Computed values

compound, symmetry, method, result
KBa4Zn2Al3Bi, P-6m2, r2SCAN, heat of formation -0.44 eV atom⁻¹
CaNi2Si2, "I4/mmm, tetragonal", r2SCAN, CIELAB chroma 14; lightness L* 86; CIELAB a* -2; yellowness (b*) 13; smallest eigenvalue of the plasma frequency tensor 3.78 eV; α_sol (flat surface) 31 %
Ba2Sr, P6222, r2SCAN, V/N 63.0 Å3/atom
CuTe2I, "P2_1/c, monoclinic", r2SCAN, electron effective mass 1.08 m_0
MnCr2Se4, "C2/m, monoclinic", HSE06, theoretical VBM–CBM gap 0.77 eV
TlHS, "Pmc2_1, orthorhombic", vdW-DF-cx, heat of formation -0.23 eV atom⁻¹
TmHg2Zn, "Fm-3m, cubic", PBEsol, heat of formation -0.38 eV atom⁻¹
Ba4Sb2ICl, "R-3m, rhombohedral", HSE06, theoretical min. direct gap 1.58 eV
Ra2YSbO6, "Fm-3m, cubic", r2SCAN, crystal density 8.14 g cm⁻³; energy relative to the most stable decomposition products -121 meV atom⁻¹; cohesive energy Ec 5.55 eV atom⁻¹
Rb2TlPo6, "I4/mmm, tetragonal", "r²SCAN+rVV10, for the best-conducting or the mean polarisation", ħω_p of the lowest plasmon (most conductive polarisation or polarisation average) 5.16 eV
double perovskite Ba2MgTeO6, -, G0W0@r²SCAN, minimum direct band gap Eg (G0W0 on r2SCAN) 4.74 eV; direct QP gap minus fundamental QP gap (G_0W_0 from r2SCAN) 0.00 eV
Li3PdPt2, "P-3m1, trigonal", r2SCAN, magnetic moment per atom 0.00 μ_B/atom
CsPdH4, "P4/mmm, tetragonal", r²SCAN+rVV10, magnetic moment per atom 0.00 μ_B/atom
RbBiW2O8, "C2/c, monoclinic", r²SCAN+rVV10, heat of formation -2.24 eV atom⁻¹
MgZnSi2O6, "C2/c, monoclinic", r2SCAN, electron effective mass 0.48 m_0
CsBi2F7, "Cmm2, orthorhombic", HSE06, theoretical min. direct gap 5.52 eV